Calculated properties

Task: estimate the r²SCAN+U result for CrYO₄ (No. 98).
Answer: saturation magnetic polarisation Js 0.15 T

Task: estimate the DFT-r2SCAN result for KLiReF6 (P-31c).
Answer: saturation magnetic polarisation Js 0.25 T

Q: What does r²SCAN+U give for PuK₆O₆ (No. 148)?
A: The saturation magnetic polarisation Js is 0.096 T.

Task: estimate the r²SCAN+U result for PbVWO6 (C2).
Answer: saturation magnetic polarisation Js 0.095 T

Task: estimate the DFT-r2SCAN result for Cu₂LaTlF₈ (No. 97).
Answer: saturation magnetic polarisation Js 0.13 T

Task: estimate the r²SCAN+U result for Cr₃P₄O₁₄ (No. 14).
Answer: saturation magnetic polarisation Js 0.47 T and spin polarisation P(EF) 100 %

Q: What does DFT-r2SCAN give for Ga₂In₃Ba₈ (No. 65)?
A: The saturation magnetic polarisation Js is 0.045 T and the spin polarisation P(EF) is -20 %.

Q: What does r²SCAN+rVV10 give for NpAc₃K₄S₈ (No. 166)?
A: The saturation magnetic polarisation Js is 0.098 T.

Q: What does DFT-r2SCAN give for Co₃Y₂Si (No. 166)?
A: The saturation magnetic polarisation Js is 0.34 T and the spin polarisation P(EF) is 19 %.

Task: estimate the DFT-r2SCAN result for SnFe₃Zr₂ (No. 194).
Answer: saturation magnetic polarisation Js 0.56 T and spin polarisation P(EF) 4 %

Task: estimate the r²SCAN+rVV10 result for Cu₂PbKBr₆ (No. 1).
Answer: saturation magnetic polarisation Js 0.044 T and spin polarisation P(EF) -91 %

Q: What does r²SCAN+U give for Cr₂LaBaO₈ (No. 5)?
A: The saturation magnetic polarisation Js is 0.053 T and the spin polarisation P(EF) is 100 %.

Task: estimate the DFT-r2SCAN result for LaCo4Ga (P-6m2).
Answer: saturation magnetic polarisation Js 0.71 T and spin polarisation P(EF) -52 %

Q: What does DFT-r2SCAN give for C1b CoMnSb?
A: The saturation magnetic polarisation Js is 0.73 T and the spin polarisation P(EF) is 68 %.
When it is measured, the saturation moment per atom is 1.33 μB (C1b).

Task: estimate the r²SCAN+U result for Pu₃AcK₄O₁₂ (No. 12).
Answer: saturation magnetic polarisation Js 0.25 T

Task: estimate the r²SCAN+rVV10 result for CsCdPuS3 (Cmcm).
Answer: saturation magnetic polarisation Js 0.33 T